First-principles data

r2SCAN meta-GGA gives an O atom (bonded to 3 Zn; 3.00 Å from the defect) at an O vacancy holding one H (charge -1; as H on metal; the missing O was bonded to 1 In and 2 Zn; nearest metals In at 1.7 Å, Zn at 1.8 Å, Zn at 1.9 Å, Zn at 2.5 Å and Zn at 3.2 Å) in amorphous InGaZnO4 of low density (5.24 g/cm³) (remark: not checked against measurements; a learned potential made the glass; metals trap two of the electrons, and in HSE06 such forms are almost never as stable as charge +1; without the cell's charged background, about 0.2 eV higher per unit of positive charge; with the core hole its sign may differ) an initial-state O 1s binding-energy shift (relative to its element's mean in the defect-free film) of -0.49 eV and an initial-state O 1s binding-energy shift (relative to the same atom without the defect) of 0.18 eV.